Formula & Theory & Remark & Adsorption energy at the step's foot, from the free atom (negative if bound) [eV] \\
\hline
a single Ti adatom at an A step (with a square microfacet) of Cu(111) & r2SCAN+rVV10 & this method missed its lab check on metal adatoms; the adatom is metastable, as it's lower once it enters or rearranges the surface & -4.152 \\
a single Al adatom at an A step (with a square microfacet) of Zn(0001) & RPBE & the same calculation in r2SCAN+rVV10 missed its lab check on metal adatoms; the adatom is metastable, as it's lower once it enters or rearranges the surface & -2.650 \\
single Nb adatom at a densely packed step edge of Ir(100) & RPBE & the same calculation in r2SCAN+rVV10 missed its lab check on metal adatoms & -7.928 \\
single Ta adatom at a densely packed step edge of Nb(110) & r2SCAN+rVV10 & this method missed its lab check on metal adatoms; the slab's magnetism may be an artefact & -7.476 \\
a single Nb adatom at an A step (with a square microfacet) of Al(111) & r2SCAN+rVV10 & this method missed its lab check on metal adatoms; the adatom is metastable, as it's lower once it enters or rearranges the surface; functionals disagree on its spin & -5.155 \\
single Pt atom adsorbed at an A-type, square-microfaceted step of Ni(111) & r2SCAN+rVV10 & this method missed its lab check on metal adatoms & -6.333 \\
a single Sn adatom at a close-packed step of Ag(100) & DFT (PBEsol) & the same calculation in r2SCAN+rVV10 missed its lab check on metal adatoms & -3.995 \\
a single Sb adatom at an A step (with a square microfacet) of Rh(111) & DFT (PBEsol) & not checked against measurements & -6.040 \\
single Zn atom adsorbed at an A-type, square-microfaceted step of Os(0001) & RPBE & the same calculation in r2SCAN+rVV10 missed its lab check on metal adatoms & -1.950 \\
adsorbed Ir monomer at a type-B step (triangular microfacet) on Re(0001) & r2SCAN+rVV10 & this method missed its lab check on metal adatoms & -7.576 \\
a single Ti adatom at a B step (with a triangular microfacet) of Mg(0001) & r2SCAN+rVV10 & this method missed its lab check on metal adatoms; the adatom is metastable, as it's lower once it enters or rearranges the surface & -2.866 \\
single Fe atom adsorbed at an A-type, square-microfaceted step of Au(111) & RPBE & the same calculation in r2SCAN+rVV10 missed its lab check on metal adatoms; the adatom is metastable, as it's lower once it enters or rearranges the surface & -3.116 \\
a single Ta adatom at an A step (with a square microfacet) of Zr(0001) & r2SCAN+rVV10 & this method missed its lab check on metal adatoms; the adatom is metastable, as it's lower once it enters or rearranges the surface; the slab's magnetism may be an artefact & -6.740 \\
single Ag atom adsorbed at an A-type, square-microfaceted step of Ru(0001) & RPBE & the same calculation in r2SCAN+rVV10 missed its lab check on metal adatoms & -2.540 \\